Formula, Symmetry, Case, Theory, Remark, γ_surf [J m-2]
Ac2GaAlO6, P4/mmm, (110)-oriented surface, DFT-r2SCAN, may be polar, 3.64
Sc2Pt2SnTe, P-4m2, (103)-oriented surface, r²SCAN+rVV10, may be polar, 1.52
KGd2H2S2, P63/mmc, "(0001)-oriented surface, alternative termination", DFT-r2SCAN, -, 0.90
Zn2Ti3Ta2O13, P-1, (111) surface, DFT-r2SCAN, may be polar, 1.09
CoAuO2, P63/mmc, "(0001)-oriented surface, spin-paired calculation", r²SCAN+rVV10, may be polar, 1.61
C14 HfAl2, P63/mmc, (10-12)-oriented surface, DFT-r2SCAN, -, 1.91
ThS2, P63/mmc, (10-12)-oriented surface, r²SCAN+rVV10, perhaps lowered by a distortion, 0.21
URh6Sn, P4/mmm, (110) surface, DFT-r2SCAN, -, 1.94
RbIn3Ta3WO12, R-3m, (10-14)-oriented surface, DFT-r2SCAN, perhaps lowered by a distortion, 1.02
Na4Al3HSi3O14, Cc, (111) surface, DFT-r2SCAN, may be polar, 1.25
Ga2Ir3Se4, P21/c, (001)-oriented surface, DFT-r2SCAN, -, 0.84
Ga2Te2S, Cc, (021)-oriented surface, r²SCAN+rVV10, -, 0.53
Rh2FeGa, Fm-3m, (211) surface, DFT-r2SCAN, -, 2.09
In23NbSb8S48, Pm, (100)-oriented surface, DFT-r2SCAN, may be polar, 0.25
La2GaAlN4, I-4, (110)-oriented surface, DFT-r2SCAN, -, 1.09
ZrTcN3, Cmcm, (130)-oriented surface, DFT-r2SCAN, perhaps lowered by a distortion, 1.30
NaHfPd6, P4/mmm, (201)-oriented surface, DFT-r2SCAN, -, 1.36
WPN, Pnma, (100) surface, DFT-r2SCAN, -, 1.56
Na5In2Ga3O10, I-4, (312)-oriented surface, r²SCAN+rVV10, perhaps lowered by a distortion, 1.38
HfTa3Co2, Fmm2, "(001) surface, no spin", DFT-r2SCAN, -, 2.77
Th4Ge3Bi, R-3m, (01-15)-oriented surface, r²SCAN+rVV10, -, 1.33
Er4Mg3Si2, Cmmm, (100)-oriented surface, DFT-r2SCAN, -, 1.14
gamma-InSe, -, (11-20)-oriented surface, DFT-r2SCAN, -, 0.62
Cu24Al7Sn, Pm-3m, (100) surface, DFT-r2SCAN, -, 1.56